Eu2PI(11-20) (R-3m, #166), 6.4 Å film / HISS / magnetization M 3.5 Bohr magnetons per atom